monoclinic ZrO₂, Ge at the Zr position neighboring Ti at the Zr position (Ge_{Zr}–Ti_{Zr}), charge 0, atom: Ti with 6 O at 1.84 to 2.31 Å, part of the defect; r2SCAN; ground-state Bader charge of Ti: 2.30 e